1. bare W(110), Mo(CO)6 adsorbed on a full inhibitor layer of pyrrole (bound by pyrrole → C4H4N* + ½ H2; 4.7 per nm²), less one molecule per cell,, 1.48 nm² cell: transition-state theory on rev-vdW-DF2//r2SCAN+rVV10 (remark: not checked against measurements; with estimated vibrations) Arrhenius desorption activation energy of the intact molecule at 250 °C 0.77 eV, 150 °C rate constant for desorption as the intact molecule, as log10(k/s⁻¹) 10.4, 250 °C rate constant for desorption as the intact molecule, as log10(k/s⁻¹) 12.1
2. amorphous Al2O3 with 7.2×10¹⁴ OH/cm², butanal adsorbed, A = 1.11 nm² per cell: transition-state theory on r2SCAN+rVV10 (remark: not checked against measurements; includes a surface proton's move; one patch of a glass that a learned potential made; the slab has a lower form) Arrhenius desorption activation energy of the intact molecule at 250 °C 1.07 eV, log10(ν_des / s⁻¹) for desorption of the intact molecule at 250 °C 18.0, 150 °C rate constant for desorption as the intact molecule, as log10(k/s⁻¹) 5.2, 250 °C rate constant for desorption as the intact molecule, as log10(k/s⁻¹) 7.7, 350 °C rate constant for desorption as the intact molecule, as log10(k/s⁻¹) 9.3, 450 °C rate constant for desorption as the intact molecule, as log10(k/s⁻¹) 10.5
3. bare Ru(0001), bis(ethylcyclopentadienyl)ruthenium adsorbed on a full inhibitor layer of bis(dimethylamino)dimethylsilane (bound by SiMe2(NMe2)2 → SiC6H17N2* + ½ H2; 1.9 per nm²), less one molecule per cell,, 1.57 nm² cell: transition-state theory on rev-vdW-DF2//r2SCAN+rVV10 (remark: not checked against measurements; with estimated vibrations) Arrhenius desorption activation energy of the intact molecule at 250 °C 0.89 eV, 150 °C rate constant for desorption as the intact molecule, as log10(k/s⁻¹) 7.6, 250 °C rate constant for desorption as the intact molecule, as log10(k/s⁻¹) 9.7, 350 °C rate constant for desorption as the intact molecule, as log10(k/s⁻¹) 11.0
4. bare (100) face of TiN, RuO4 adsorbed on a full inhibitor layer of ethanol (bound by EtOH → C2H5O* + ½ H2; 6.7 per nm²), A = 1.78 nm² per cell: transition-state theory on optB88-vdW//r2SCAN+rVV10 (remark: not checked against measurements; its electronic state is in doubt; the adsorbed precursor is ionized, so this holds only at about one per cell; with estimated vibrations) Arrhenius desorption activation energy of the intact molecule at 250 °C 0.99 eV, 150 °C rate constant for desorption as the intact molecule, as log10(k/s⁻¹) 3.6, 250 °C rate constant for desorption as the intact molecule, as log10(k/s⁻¹) 5.9, 350 °C rate constant for desorption as the intact molecule, as log10(k/s⁻¹) 7.4
5. methylated a-SiO2 slab modeling SiOCH, bearing 2.8 Si-CH3 groups and 1.4 OH groups per nm², butyltrihydroxysilane adsorbed, A = 1.45 nm² per cell: transition-state theory on optB88-vdW//r2SCAN+rVV10 (remark: not checked against measurements; one patch of a glass that a learned potential made; the slab may have a lower form) Arrhenius desorption activation energy of the intact molecule at 250 °C 1.26 eV, 150 °C rate constant for desorption as the intact molecule, as log10(k/s⁻¹) 4.8, 250 °C rate constant for desorption as the intact molecule, as log10(k/s⁻¹) 7.7, 350 °C rate constant for desorption as the intact molecule, as log10(k/s⁻¹) 9.6, 450 °C rate constant for desorption as the intact molecule, as log10(k/s⁻¹) 11.0
6. clean Cu(111), bis(ethylcyclopentadienyl)ruthenium adsorbed on a full inhibitor layer of diethyl sulfide (bound by Et2S → C4H9S* + ½ H2; 2.7 per nm²), A = 1.48 nm² per cell: transition-state theory on r2SCAN+rVV10 (remark: not checked against measurements; with estimated vibrations) Arrhenius desorption activation energy of the intact molecule at 250 °C 0.54 eV, log10(ν_des / s⁻¹) for desorption of the intact molecule at 250 °C 18.2, 150 °C rate constant for desorption as the intact molecule, as log10(k/s⁻¹) 11.8, 250 °C rate constant for desorption as the intact molecule, as log10(k/s⁻¹) 13.0
7. clean Mo(110), MoCl5 adsorbed on a full inhibitor layer of acetone (bound by acetone → C3H5O* + ½ H2; 4.6 per nm²), less one molecule per cell,, A = 1.54 nm² per cell: transition-state theory on optB88-vdW//r2SCAN+rVV10 (remark: not checked against measurements; the inhibitors move aside, over an unknown barrier; with estimated vibrations) Arrhenius desorption activation energy of the intact molecule at 400 °C 4.28 eV, 250 °C rate constant for desorption as the intact molecule, as log10(k/s⁻¹) -23.2, 400 °C rate constant for desorption as the intact molecule, as log10(k/s⁻¹) -14.0, 550 °C rate constant for desorption as the intact molecule, as log10(k/s⁻¹) -8.2
8. amorphous Ta2O5 with 4.7×10¹⁴ OH/cm², trichloro(cyclopentadienyl)hafnium adsorbed, A = 1.27 nm² per cell: transition-state theory on optB88-vdW//r2SCAN+rVV10 (remark: not checked against measurements; includes a surface proton's move; one patch of a glass that a learned potential made; the slab has a lower form) Arrhenius desorption activation energy of the intact molecule at 250 °C 1.89 eV, 150 °C rate constant for desorption as the intact molecule, as log10(k/s⁻¹) -3.8, 250 °C rate constant for desorption as the intact molecule, as log10(k/s⁻¹) 0.6, 350 °C rate constant for desorption as the intact molecule, as log10(k/s⁻¹) 3.5, 450 °C rate constant for desorption as the intact molecule, as log10(k/s⁻¹) 5.6
9. amorphous HfO2 with 6.7×10¹⁴ OH/cm², MoO2Cl2 adsorbed on a full inhibitor layer of acetic acid (bound by AcOH + OH* → C2H3O2* + H2O; 6.7 per nm²), A = 1.19 nm² per cell: transition-state theory on r2SCAN+rVV10 (remark: not checked against measurements; one patch of a glass that a learned potential made; with estimated vibrations) Arrhenius desorption activation energy of the intact molecule at 400 °C 1.04 eV, log10(ν_des / s⁻¹) for desorption of the intact molecule at 400 °C 17.9, 250 °C rate constant for desorption as the intact molecule, as log10(k/s⁻¹) 7.9, 400 °C rate constant for desorption as the intact molecule, as log10(k/s⁻¹) 10.2, 550 °C rate constant for desorption as the intact molecule, as log10(k/s⁻¹) 11.6
10. β-Si3N4(0001) with 6.0 OH/nm² and 6.0 NH/nm², tricarbonyl(trimethylenemethane)ruthenium adsorbed on a full inhibitor layer of (dimethylamino)trimethylsilane (bound by SiMe3(NMe2) + H* → SiC3H9* + C2H7N; 2.0 per nm²), less one molecule per cell,, A = 1.50 nm² per cell: transition-state theory on HSE06-D3(BJ)//r2SCAN+rVV10 (remark: not checked against measurements; the slab has a lower form; with estimated vibrations) Arrhenius desorption activation energy of the intact molecule at 250 °C 0.62 eV, 150 °C rate constant for desorption as the intact molecule, as log10(k/s⁻¹) 10.2, 250 °C rate constant for desorption as the intact molecule, as log10(k/s⁻¹) 11.6, 350 °C rate constant for desorption as the intact molecule, as log10(k/s⁻¹) 12.5